orthorhombic Th3SnGe [Cmmm, orthorhombic] by r²SCAN -> energy of formation -0.67 eV/atom
tetragonal PbYO2Br [I4mm, tetragonal] by r²SCAN+rVV10 -> energy of formation -2.48 eV/atom
orthorhombic PbSiO3 [P212121, orthorhombic] by r²SCAN -> energy of formation -2.35 eV/atom; vs lab value: PbSiO3 (phase not stated): formation enthalpy -1145.7 kJ/mol (298 K)
NiPt3S4 [P42/m] by r²SCAN -> energy of formation -0.51 eV/atom
monoclinic YWO3N [Cc, monoclinic] by r²SCAN+rVV10 -> energy of formation -2.60 eV/atom
triclinic CuTiCl6 [P-1, triclinic] by r²SCAN+U+rVV10 -> energy of formation -1.29 eV/atom
Na2CuPdCl6 [P21/m] by r²SCAN+rVV10 -> energy of formation -1.28 eV/atom
monoclinic BeMnSiO4 [Pc, monoclinic] by r²SCAN+U -> energy of formation -2.79 eV/atom